Relaxed structures from a DFT study of these cases:
- the etch step (*Si)(*SiF)2SiF + H(g) → Si-H-Si, with the radical bridging the two atoms whose bond has parted (H• breaking the Si-Si chain bond) on Si(110), with one F on each top Si atom
- the etch step H(g) → H (on the site's own Si), with none of the surface's bonds parted (the first reaction of H• near the Si-Si chain bond of (*Si)(*SiF)2SiF) on Si(110), with one F on each top Si atom

They can include metastable forms, forms that only their symmetry keeps from distorting, and reference structures, such as a clean host or a free molecule. Many lattices were held, and may come from another functional. Learned potentials proposed many of the starting structures, and made any amorphous part.

A slab (12 F, 13 H and 60 Si atoms, net moment 1 μB), relaxed in r2SCAN+rVV10 with the first 24 atoms held:
85
Lattice="11.531 0 0 0 10.8715 0 0 0 25" pbc="T T F"
H 0 0.874 6
H 3.844 0.874 6
H 7.687 0.874 6
H 1.922 3.203 6
H 5.766 3.203 6
H 9.609 3.203 6
H 0 6.309 6
H 3.844 6.309 6
H 7.687 6.309 6
H 1.922 8.639 6
H 5.766 8.639 6
H 9.609 8.639 6
Si 0 0 7.214
Si 3.844 0 7.214
Si 7.687 0 7.214
Si 1.922 4.077 7.214
Si 5.766 4.077 7.214
Si 9.609 4.077 7.214
Si 0 5.436 7.214
Si 3.844 5.436 7.214
Si 7.687 5.436 7.214
Si 1.922 9.513 7.214
Si 5.766 9.513 7.214
Si 9.609 9.513 7.214
Si 3.847 1.356 9.126
Si 7.687 1.354 9.129
Si 11.528 1.355 9.127
Si 1.922 2.714 9.127
Si 5.766 2.712 9.119
Si 9.609 2.712 9.12
Si 3.845 6.8 9.123
Si 7.687 6.8 9.123
Si 11.53 6.8 9.123
Si 1.922 8.156 9.125
Si 5.767 8.157 9.133
Si 9.608 8.157 9.133
Si 1.921 4.089 11.032
Si 5.767 4.078 11.026
Si 9.608 4.078 11.027
Si 3.847 5.437 11.036
Si 7.687 5.427 11.031
Si 11.527 5.437 11.035
Si 1.922 9.529 11.031
Si 3.852 10.868 11.046
Si 11.522 10.869 11.047
Si 5.774 9.5 11.066
Si 9.602 9.499 11.067
Si 7.688 10.865 11.05
Si 1.922 2.737 12.947
Si 5.775 2.732 12.945
Si 9.6 2.733 12.947
Si 0.008 6.805 12.946
Si 3.837 6.807 12.945
Si 1.922 8.172 12.939
Si 7.688 1.349 12.971
Si -0.001 1.375 12.952
Si 3.844 1.374 12.951
Si 7.687 6.726 12.973
Si 5.787 8.132 12.999
Si 9.59 8.13 13
Si 0.006 0.008 14.865
Si 3.838 0.008 14.865
Si 1.923 4.089 14.876
Si 5.724 4.106 14.86
Si 9.65 4.106 14.863
Si 0.022 5.456 14.867
Si 3.822 5.458 14.865
Si 1.922 9.53 14.86
Si 5.753 9.529 14.911
Si 9.623 9.528 14.911
Si 7.688 10.86 14.906
Si 7.688 5.423 15.167
F 7.69 6.914 15.811
F 5.651 3.098 16.108
F 9.72 3.099 16.113
F 0.026 0.934 16.175
F 3.815 0.934 16.175
F 7.688 0.965 16.18
F 1.923 3.143 16.171
F 0.006 6.399 16.165
F 3.836 6.399 16.165
F 1.923 8.579 16.152
F 5.66 8.66 16.255
F 9.716 8.662 16.256
H 7.676 4.665 16.504

A slab (12 F, 13 H and 60 Si atoms, net moment 1 μB), relaxed in r2SCAN+rVV10 with the first 24 atoms held:
85
Lattice="11.531 0 0 0 10.8715 0 0 0 25" pbc="T T F"
H 0 0.874 6
H 3.844 0.874 6
H 7.687 0.874 6
H 1.922 3.203 6
H 5.766 3.203 6
H 9.609 3.203 6
H 0 6.309 6
H 3.844 6.309 6
H 7.687 6.309 6
H 1.922 8.639 6
H 5.766 8.639 6
H 9.609 8.639 6
Si 0 0 7.214
Si 3.844 0 7.214
Si 7.687 0 7.214
Si 1.922 4.077 7.214
Si 5.766 4.077 7.214
Si 9.609 4.077 7.214
Si 0 5.436 7.214
Si 3.844 5.436 7.214
Si 7.687 5.436 7.214
Si 1.922 9.513 7.214
Si 5.766 9.513 7.214
Si 9.609 9.513 7.214
Si 0 1.356 9.124
Si 3.844 1.355 9.134
Si 7.686 1.355 9.132
Si 1.923 2.713 9.124
Si 5.765 2.712 9.123
Si 9.608 2.712 9.123
Si 0.001 6.798 9.126
Si 3.844 6.798 9.123
Si 7.687 6.8 9.12
Si 1.927 8.156 9.127
Si 5.765 8.158 9.129
Si 9.607 8.156 9.127
Si 1.925 4.074 11.037
Si 5.766 4.083 11.03
Si 9.606 4.073 11.035
Si -0.001 5.421 11.031
Si 3.845 5.433 11.032
Si 7.687 5.433 11.027
Si 1.93 9.513 11.048
Si 9.6 9.513 11.047
Si 0 10.853 11.031
Si 3.85 0.012 11.069
Si 7.679 0.007 11.061
Si 5.763 9.516 11.05
Si 0.004 1.335 12.939
Si 1.917 2.706 12.947
Si 9.619 2.698 12.941
Si 7.675 6.782 12.944
Si 11.526 6.77 12.948
Si 3.866 1.381 13.002
Si 7.671 1.372 12.99
Si 5.775 2.781 12.971
Si 3.849 6.777 12.954
Si 1.917 8.132 12.951
Si 9.608 8.138 12.956
Si 5.76 8.161 12.971
Si 9.626 4.04 14.864
Si 1.895 4.054 14.87
Si 3.8 5.405 14.872
Si 7.73 5.4 14.852
Si 11.522 5.416 14.876
Si 1.912 9.497 14.864
Si 5.763 9.522 14.905
Si 9.613 9.506 14.871
Si 3.826 10.849 14.911
Si 0 10.851 14.862
Si 7.696 10.854 14.906
Si 5.747 4.077 15.135
F 5.703 2.609 15.826
F 3.733 6.411 16.122
F 7.809 6.409 16.099
F 0.005 0.932 16.153
F 7.774 0.865 16.242
F 1.909 3.108 16.166
F 9.612 3.099 16.163
F 11.514 6.364 16.169
F 5.768 8.545 16.179
F 1.895 8.571 16.174
F 9.63 8.581 16.181
F 3.724 0.831 16.263
H 5.871 4.861 16.456

A slab (12 F, 13 H and 60 Si atoms, net moment 1 μB), relaxed in r2SCAN+rVV10 with the first 24 atoms held:
85
Lattice="11.531 0 0 0 10.8715 0 0 0 25" pbc="T T F"
H 0 0.874 6
H 3.844 0.874 6
H 7.687 0.874 6
H 1.922 3.203 6
H 5.766 3.203 6
H 9.609 3.203 6
H 0 6.309 6
H 3.844 6.309 6
H 7.687 6.309 6
H 1.922 8.639 6
H 5.766 8.639 6
H 9.609 8.639 6
Si 0 0 7.214
Si 3.844 0 7.214
Si 7.687 0 7.214
Si 1.922 4.077 7.214
Si 5.766 4.077 7.214
Si 9.609 4.077 7.214
Si 0 5.436 7.214
Si 3.844 5.436 7.214
Si 7.687 5.436 7.214
Si 1.922 9.513 7.214
Si 5.766 9.513 7.214
Si 9.609 9.513 7.214
Si 0.006 1.365 9.121
Si 3.841 1.359 9.14
Si 7.682 1.364 9.118
Si 1.925 2.722 9.129
Si 5.762 2.721 9.136
Si 9.607 2.712 9.119
Si 0.004 6.792 9.126
Si 3.845 6.789 9.13
Si 7.685 6.799 9.12
Si 1.926 8.151 9.122
Si 5.76 8.155 9.126
Si 9.613 8.151 9.123
Si 0.014 0.005 11.034
Si 9.605 4.071 11.032
Si 3.849 5.424 11.048
Si 7.687 5.435 11.029
Si 11.525 5.416 11.032
Si 1.926 9.511 11.035
Si 5.751 9.534 11.029
Si 9.618 9.534 11.021
Si 7.685 10.867 11.022
Si 3.834 0.017 11.08
Si 1.926 4.07 11.057
Si 5.77 4.072 11.068
Si 7.697 1.341 12.939
Si 9.622 2.696 12.938
Si 11.498 6.777 12.939
Si 7.677 6.858 12.893
Si 1.901 8.107 12.917
Si 5.745 8.188 12.943
Si 9.612 8.196 12.943
Si 0.021 1.348 12.963
Si 3.858 1.346 13.044
Si 1.941 2.728 12.993
Si 5.799 2.721 12.998
Si 3.854 6.783 12.961
Si 7.678 5.448 14.742
Si 9.578 4.07 14.84
Si 1.865 9.434 14.834
Si 7.655 0.005 14.872
Si 1.928 4.125 14.904
Si 11.498 5.432 14.872
Si 3.89 5.465 14.914
Si 5.751 9.514 14.893
Si 9.576 9.533 14.891
Si 3.773 10.766 14.944
Si 11.521 10.843 14.879
Si 5.556 3.802 15.09
F 4.687 2.637 15.824
F 7.614 1.004 16.134
H 6.647 3.896 16.119
F 7.538 6.295 16.093
F 1.843 8.475 16.122
F 0.031 0.927 16.168
F 1.88 3.189 16.205
F 9.517 3.159 16.16
F 3.879 6.447 16.181
F 11.442 6.371 16.171
F 5.817 8.547 16.172
F 9.55 8.546 16.158
F 3.588 0.523 16.406

A slab (12 F, 13 H and 60 Si atoms, net moment 1 μB), relaxed in r2SCAN+rVV10 with the first 24 atoms held:
85
Lattice="11.531 0 0 0 10.8715 0 0 0 22.5" pbc="T T F"
H 0 0.874 6
H 3.844 0.874 6
H 7.687 0.874 6
H 1.922 3.203 6
H 5.766 3.203 6
H 9.609 3.203 6
H 0 6.309 6
H 3.844 6.309 6
H 7.687 6.309 6
H 1.922 8.639 6
H 5.766 8.639 6
H 9.609 8.639 6
Si 0 0 7.214
Si 3.844 0 7.214
Si 7.687 0 7.214
Si 1.922 4.077 7.214
Si 5.766 4.077 7.214
Si 9.609 4.077 7.214
Si 0 5.436 7.214
Si 3.844 5.436 7.214
Si 7.687 5.436 7.214
Si 1.922 9.513 7.214
Si 5.766 9.513 7.214
Si 9.609 9.513 7.214
Si 0.006 1.368 9.116
Si 3.845 1.361 9.128
Si 7.688 1.36 9.126
Si 1.926 2.721 9.124
Si 5.769 2.719 9.13
Si 9.61 2.717 9.123
Si 3.844 6.797 9.123
Si 7.685 6.793 9.132
Si 11.528 6.792 9.124
Si 1.917 8.145 9.116
Si 5.766 8.153 9.125
Si 9.609 8.152 9.128
Si 0.01 0.005 11.021
Si 1.926 4.083 11.04
Si 9.612 4.079 11.041
Si 3.843 5.435 11.041
Si 11.53 5.43 11.039
Si 1.916 9.508 11.02
Si 5.766 9.521 11.035
Si 9.623 9.529 11.035
Si 3.834 10.855 11.034
Si 7.693 10.867 11.037
Si 5.761 4.085 11.05
Si 7.694 5.428 11.052
Si 0.015 1.363 12.933
Si 5.747 2.67 12.928
Si 9.614 2.709 12.941
Si 3.844 6.806 12.939
Si 7.707 6.844 12.929
Si 1.91 8.148 12.93
Si 3.825 1.318 12.966
Si 7.701 1.339 12.963
Si 1.936 2.733 12.96
Si 11.52 6.779 12.959
Si 5.756 8.179 12.96
Si 9.631 8.194 12.967
Si 0.028 0.023 14.857
Si 5.401 3.864 14.884
Si 9.696 4.031 14.872
Si 1.92 4.093 14.887
Si 0.016 5.422 14.888
Si 3.771 5.486 14.871
Si 8.061 5.647 14.881
Si 1.903 9.487 14.855
Si 5.772 9.519 14.894
Si 9.639 9.567 14.898
Si 3.82 10.817 14.898
Si 7.689 10.87 14.895
H 6.739 4.739 15.177
F 0.057 0.987 16.142
F 5.363 2.897 16.149
F 1.879 8.524 16.141
F 3.73 0.838 16.227
F 7.658 0.98 16.169
F 1.979 3.149 16.184
F 9.593 3.102 16.177
F 3.869 6.414 16.175
F 11.488 6.367 16.185
F 8.074 6.602 16.156
F 5.807 8.536 16.167
F 9.718 8.667 16.223

A slab (12 F, 13 H and 60 Si atoms, net moment 1 μB), relaxed in r2SCAN+rVV10 with the first 24 atoms held:
85
Lattice="11.531 0 0 0 10.8715 0 0 0 22.5" pbc="T T F"
H 0 0.874 6
H 3.844 0.874 6
H 7.687 0.874 6
H 1.922 3.203 6
H 5.766 3.203 6
H 9.609 3.203 6
H 0 6.309 6
H 3.844 6.309 6
H 7.687 6.309 6
H 1.922 8.639 6
H 5.766 8.639 6
H 9.609 8.639 6
Si 0 0 7.214
Si 3.844 0 7.214
Si 7.687 0 7.214
Si 1.922 4.077 7.214
Si 5.766 4.077 7.214
Si 9.609 4.077 7.214
Si 0 5.436 7.214
Si 3.844 5.436 7.214
Si 7.687 5.436 7.214
Si 1.922 9.513 7.214
Si 5.766 9.513 7.214
Si 9.609 9.513 7.214
Si 0.002 1.364 9.121
Si 3.838 1.361 9.121
Si 7.691 1.362 9.123
Si 1.921 2.726 9.132
Si 5.763 2.715 9.119
Si 9.612 2.724 9.127
Si 0.003 6.792 9.13
Si 3.838 6.792 9.14
Si 7.685 6.801 9.119
Si 5.759 8.148 9.116
Si 9.614 8.148 9.121
Si 1.917 8.156 9.142
Si 11.528 0.002 11.032
Si 1.923 4.096 11.049
Si 5.763 4.081 11.026
Si 9.602 4.102 11.032
Si 7.679 5.445 11.032
Si 5.761 9.516 11.019
Si 9.619 9.502 11.039
Si 7.694 10.848 11.019
Si 3.827 10.851 11.02
Si 3.846 5.445 11.076
Si 0.002 5.451 11.064
Si 1.906 9.501 11.081
Si 3.83 1.342 12.918
Si 7.681 1.325 12.932
Si 11.504 1.404 12.913
Si 5.754 2.682 12.901
Si 9.57 2.735 12.933
Si 7.69 6.803 12.95
Si 5.774 8.171 12.939
Si 1.927 2.729 12.956
Si 0.022 6.791 13.006
Si 3.867 6.803 13.006
Si 9.62 8.156 12.971
Si 1.932 8.189 13.054
Si 11.468 0.083 14.836
Si 5.777 3.995 14.809
Si 3.848 0.032 14.868
Si 1.937 4.021 14.926
Si 9.554 4.075 14.865
Si 7.623 5.427 14.853
Si 11.513 5.382 14.912
Si 5.735 9.519 14.86
Si 9.595 9.544 14.879
Si 7.654 10.862 14.877
Si 1.868 9.655 14.951
Si 3.578 5.722 15.103
F 2.598 6.848 15.734
H 5.632 3.19 16.049
F 3.961 1.024 16.13
F 7.609 0.978 16.146
F 11.422 1.046 16.121
F 5.684 8.543 16.137
F 1.933 3.03 16.186
F 9.509 3.134 16.164
F 11.446 6.302 16.223
F 7.615 6.36 16.154
F 9.63 8.605 16.179
F 4.67 5.77 16.296
F 1.728 9.033 16.42
